Computed values

According to r2SCAN, TaCo2B4 (P4_2/nmc, no. 137) has a shear modulus of 199 GPa and a Young's modulus of 493 GPa.
At the r2SCAN level, Ag2RuO4 (Fd-3m, no. 227) shows a largest atomic moment of 0.73 μB, a magnetisation of 0.00 T and a lead of parallel spins over the best other order of -44 meV per magnetic atom.
At the r2SCAN level, CsRbNb2O6 (P-1) shows a formation energy of -2.7 eV per atom.
According to PBEsol, Na3Fe2S4 (Cmmm, no. 65) has a formation energy of -0.7 eV per atom.
According to r2SCAN+U, NaW2O6 (P4/mmm, no. 123) has a density of 7.14 g/cm³, an energy above competing phases of -3 meV/atom and a states at Fermi level of 0.12 per eV per atom.
According to PBE, Ba2HgBi2 (Ibam, no. 72) has a density of 7.25 g/cm³, an energy above competing phases of -1 meV/atom, a cohesive energy of 2.54 eV/atom and a states at Fermi level of 0.154 per eV per atom.
At the r2SCAN level, ScMgAu4 (P4/mmm, no. 123) shows a formation energy of -0.6 eV per atom.
According to r2SCAN, Rh4IrB4 (P63/mmc) has a formation energy of -0.4 eV per atom.
According to PBE, Ag4BiTa3O12 (R-3, no. 148) has a formation energy of -1.6 eV per atom.
According to PBEsol against the same mixture, PdCuSn (P6_3/mmc, no. 194) (compare: mixture) has an energy in PBEsol above the mixture of its competing phases of 152 meV per atom.
According to r2SCAN, RaMn2O4 (Cmmm, no. 65) has a formation energy of -2.1 eV per atom.
At the r2SCAN+U level, Mn2OF3 (Imma, no. 74) shows a density of 4.24 g/cm³ and an energy above competing phases of 31 meV/atom.
At the r2SCAN+rVV10 level, CuAlCr2Te4 (I-4) shows a density of 5.14 g/cm³, a cohesive energy of 3.42 eV/atom and a states at Fermi level of 0.342 per eV per atom.
According to r2SCAN, Mn4RhSb4 (P6_3/mmc, no. 194) has a density of 7.33 g/cm³, an energy above competing phases of 73 meV/atom, a cohesive energy of 3.42 eV/atom and a states at Fermi level of 0.40 per eV per atom.
According to r2SCAN, Nb3S7 (P-3, no. 147) (remark: the magnetic order is undecided) has a largest atomic moment of 0.19 μB, a magnetisation of 0.00 T, a size of the spin polarisation at Fermi level of 0.0 % and a lead of parallel spins over the best other order of -2 meV per magnetic atom.
At the r2SCAN level, europium orthoarsenate (EuAsO4) (Cmcm, no. 63) shows a formation energy of -2.2 eV per atom.
At the r2SCAN+U level, Cs2U3Ge2O13 (R-3m, no. 166) shows a density of 6.12 g/cm³.
At the r2SCAN level, Ta2V2CrOs3 (Pm, no. 6) (without spin polarization) shows a density of 15.39 g/cm³, a cohesive energy of 6.86 eV/atom and a states at Fermi level of 0.78 per eV per atom.
At the r2SCAN+rVV10 level, TaI5 (C2/m) shows a volume of 39 Å³ per atom.
At the r2SCAN level, ScNbO3 (R32, no. 155) shows a density of 5.23 g/cm³, an energy above competing phases of 219 meV/atom, a cohesive energy of 6.83 eV/atom and a states at Fermi level of 0.18 per eV per atom.
According to r2SCAN+rVV10, SbO2F (P2_1/c, no. 14) has a density of 5.94 g/cm³, an energy above competing phases of -14 meV/atom and a cohesive energy of 4.14 eV/atom.
According to HSE06, Cu2SiSe3 (Cc, no. 9) has a formation energy of -0.4 eV per atom.
At the r2SCAN level, Tl2PbHfSe4 (C2/c, no. 15) shows a net magnetic moment of 0.0 μB per atom.
According to r2SCAN, Hf6CuAu (Pm-3, no. 200) has a net magnetic moment of 0.0 μB per atom.